First-principles data

Q: What does r²SCAN give for Hf3Ru4Ga (R-3m)?
A: The calculated band gap with SOC is 0.00 eV.

Q: What does r²SCAN give for ZnCu2Pd (#119)?
A: The D(EF) is 0.25 per eV per atom.